DFT results

When MgSnHg₂S₄ in I-42m is calculated with PET-OMAD-S (machine-learned potential), the lowest zone-center optical phonon frequency (negative if imaginary) is 14.33 cm-1. When TaWAu₈ in Cmmm is calculated with PET-OMAD-S (machine-learned potential), the lowest zone-center optical phonon frequency (negative if imaginary) is 46.86 cm-1. We ran PET-OMat-S (machine-learned potential) on full-Heusler Co₂MnGa (+1.5% strain applied along the [111] axis) and found that its lowest zone-center optical phonon frequency (negative if imaginary) is 213.7 cm-1. We ran DFT-PBEsol on Ca₄Pd₄ZnHg in C2/m and found that its lowest zone-center optical phonon frequency (negative if imaginary) is 45.04 cm-1. We ran DFT-PBEsol on BaSbO₃ in R-3 and found that its lowest zone-center optical phonon frequency (negative if imaginary) is 17.88 cm-1. We ran PET-MAD-S 1.6 (machine-learned potential) on Ti4Si3Pd in P4/mmm and found that its lowest zone-center optical phonon frequency (negative if imaginary) is 137.2 cm-1. When CO2 in C2/c is calculated with optB88-vdW, the lowest zone-center optical phonon frequency (negative if imaginary) is -33.12 cm-1. When Sc4GaN5 in Immm is calculated with SevenNet-0 (machine-learned potential), the lowest zone-center optical phonon frequency (negative if imaginary) is 109.8 cm-1.